First-principles data

Ba2RuPbS6 in P4/mmm, at 1 GPa | PBEsol | D(E) averaged from about 0.2 eV below to about 0.2 eV above EF: 0.559 states/eV per atom | max. atomic spin moment ms: 1.714 Bohr magnetons
La2Rh4NiAs3 in P-4m2 | HSE06 (remark: doubtful: it includes the strain energy of another functional's geometry) | E_f: -1.07 eV atom⁻¹
AgHg5Cu in Imm2, no. 44, on the lattice of AgAu5Cu | r2SCAN | D(E) averaged from about 0.2 eV below to about 0.2 eV above EF: 0.296 states/eV per atom
TaNb2MoCo8 in P3m1, no. 156, at 2.5 GPa | rev-vdW-DF2 | net spin moment: 0.08 Bohr magnetons per atom
Pb2BiTaO6 in P4/mmm, no. 123, at 4 GPa | PBEsol | cell volume per atom: 14.6 Å^3/atom
Ti6Fe2Co3Ir in I4mm, -3% biaxial strain in the (110) plane | PBEsol | D(E) averaged from about 0.4 eV below to about 0.4 eV above EF: 0.931 states/eV per atom | electron spin polarization in an energy window around EF: 14.56 % | max. atomic spin moment ms: 0.808 Bohr magnetons | E_strained − E_unstrained: 17.36 meV atom⁻¹ | average of the two in-plane principal stresses (tension taken as positive): -7.006 GPa
Ag2TiS3 in Cmc21 | PET-OMat-S (machine-learned potential) | bulk modulus B0: 50 GPa
C8H6I4 in P-1, no. 2, at 1.5 GPa | r2SCAN+D3(BJ) | distance from H to its farthest first-shell neighbor: 1.084 angstrom | volumetric strain: -9.520 %